{"compound": "WAlB", "space_group": "Cmcm", "method": "r²SCAN", "electron–phonon coupling constant λ": 0.25, "Σλ_ν/λ for the three lowest phonon branches (ν = 1–3) [%]": 37, "superconducting Tc [K]": 0.00, "superconducting critical temperature Tc (anisotropic calculation) [K]": 0.00, "Sommerfeld constant γ including the electron-phonon factor (1 + λ) [mJ/(K² mol of formula units)]": 1.6, "electronic density of states N(EF) for both spin directions [per eV per atom]": 0.18}
{"compound": "YNi6Si4", "space_group": "P-6m2", "method": "r²SCAN", "electron–phonon coupling constant λ": 0.29, "Σλ_ν/λ for the three lowest phonon branches (ν = 1–3) [%]": 21, "superconducting Tc [K]": 0.00, "superconducting critical temperature Tc (anisotropic calculation) [K]": 0.00, "Sommerfeld constant γ including the electron-phonon factor (1 + λ) [mJ/(K² mol of formula units)]": 17, "electronic density of states N(EF) for both spin directions [per eV per atom]": 0.52}